DFT results

formula; symmetry; system; method; result
YPdIn₂; No. 63; (010) surface, another cut; r2SCAN; WF 4.3 eV
CaBeF₄ (calcium fluoroberyllate); No. 141; -; r2SCAN; "crystal density 2.89 g/cm3; decomposition energy ΔE_d (compound minus competing phases) -32 meV/atom; atomization energy per atom 5.47 eV per atom"